Calculated properties

DFT-r2SCAN predicts that amorphous (Ti<sub>0.59</sub>Si<sub>0.29</sub>Hf<sub>0.12</sub>)O<sub>2</sub> (remark: a learned potential made the glass) has a static dielectric constant ε<sub>0</sub> of 15.816.
r2SCAN+rVV10 gives amorphous antimony-tellurium-sulfur (19 at.% Sb, 47 at.% Te and 34 at.% S) (remark: a learned potential made the glass) an isochoric specific heat capacity from harmonic phonons at 100 K of 0.194 J g⁻¹ K⁻¹, an isochoric specific heat capacity from harmonic phonons at 150 K of 0.224 J g⁻¹ K⁻¹, an isochoric specific heat capacity from harmonic phonons at 200 K of 0.240 J g⁻¹ K⁻¹, an isochoric specific heat capacity from harmonic phonons at 250 K of 0.248 J g⁻¹ K⁻¹, an isochoric specific heat capacity from harmonic phonons at 300 K of 0.253 J g⁻¹ K⁻¹ and an isochoric specific heat capacity from harmonic phonons at 400 K of 0.258 J g⁻¹ K⁻¹.
r2SCAN+rVV10 predicts that amorphous ITZO (Zn:In:Sn = 40:34:26) (remark: a learned potential made the glass) has a high-frequency dielectric constant ε<sub>∞</sub> of 4.40 and a static dielectric constant ε<sub>0</sub> of 15.8.
r2SCAN+rVV10 gives amorphous Si-Mg-Al-O (cation ratio Si:Mg:Al = 64:29:7) (remark: a learned potential made the glass) a high-frequency dielectric constant ε<sub>∞</sub> of 2.41 and a static dielectric constant ε<sub>0</sub> of 5.75.